First-principles data

rev-vdW-DF2 gives Ru(CH3)Cp(CO)2 adsorbed on Ru(0001) precovered with 10.1 O per nm² (surface cell area 1.59 nm²) a nearest-neighbor distance from adsorbate Ru to surface Ru of 2.82 angstrom, a shortest C–Ru bond length between adsorbate and surface of 2.03 angstrom, a shortest O–Ru bond length between adsorbate and surface of 2.15 angstrom, a d<sub>max</sub>(Ru-C) within the adsorbate of 2.34 angstrom, a longest C–C bond in the adsorbed species of 1.44 angstrom and a d<sub>max</sub>(C-O) within the adsorbate of 1.25 angstrom.